DFT results

aminated monoclinic HfO2(001) (bridging NH2: 3.8 nm⁻², bridging OH: 3.8 nm⁻²), Cl atom (bonded to Hf of the surface; accepting an H bond from N) of reacted Cl2 (split into Cl (on Hf) and Cl (on N)), areal coverage of 0.95 per square nanometer | r2SCAN+rVV10 (remark: the surface is metastable, as it has a lower form; other products may be lower) | adsorbate–substrate bond distance d(Cl–Hf): 2.57 Å | H···A distance as acceptor A in N–H···A: 2.38 Å | vertical offset Δz from the highest non-H atom of the pre-adsorption surface: 1.1 Å
fluorinated wurtzite ZnO(10-10) slab, 11.9 F per nm², Cl atom (bonded to Hf, and to 2 Zn of the surface) of intact adsorbed HfCl4, areal coverage of 0.75 per square nanometer | r2SCAN+rVV10 (remark: the surface is metastable, as it has a lower form; at best metastable, as a reacted form is lower; a bond of the surface opens) | bond length d(Cl-Hf): 2.67 Å | shortest adsorbate–surface Cl–Zn distance: 2.41 Å | length of the longest bond from chlorine to surface zinc: 2.51 Å | vertical offset Δz from the highest non-H atom of the pre-adsorption surface: 0.4 Å
Si(111) surface with each topmost Si atom capped by one OH, Cl atom (bonded to Hf; one of 4 alike) of intact adsorbed HfCl4, areal coverage of 0.87 per square nanometer | r2SCAN+rVV10 (remark: an idealized termination) | bond length d(Cl-Hf): 2.34 Å | vertical offset Δz from the highest non-H atom of the pre-adsorption surface: 2.8 Å
β-Si3N4 (10-10) surface without adsorbates, Cl atom (bonded to Hf, and to Si of the surface; one of 2 alike) of intact adsorbed HfCl4, areal coverage of 0.76 per square nanometer | r2SCAN+rVV10 (remark: partly dissociated, with a bond stretched by over 18%; at best metastable, as a reacted form is lower) | bond length d(Cl-Hf): 2.77 Å | adsorbate–substrate bond distance d(Cl–Si): 2.13 Å | vertical offset Δz from the highest non-H atom of the pre-adsorption surface: 2.5 Å